{"compound": "SnTiZrS₆", "system": "sheet", "method": "HSE06", "electron affinity [eV]": 5.62}
{"compound": "ordered YSc₂.₅In₀.₅N₄", "space_group": "C2/m", "system": "neutral Sc vacancy defect (Vac(Sc)) (site 3 of 3), 32-atom cell", "method": "optPBE-vdW", "remark": "doubtful: the moment doesn't fit the electron count, so bands are partly filled on this k-mesh", "net spin moment of the cell [μB]": 1.73, "largest spin moment on one atom [μB]": 0.354}
{"compound": "CaCs₂F₄", "space_group": "I4/mmm", "system": "Rb at the Cs position (Rb(Cs)), 1 in 10", "method": "PET-OMAD-S (machine-learned potential)", "substitution energy [eV]": 0.13}
{"compound": "ZrIBr₂", "space_group": "Amm2", "system": "neutral Br vacancy defect (Vac(Br)) (site 1 of 3), 32-atom cell, from the pure elements", "method": "rVV10", "defect formation energy [eV]": 3.84}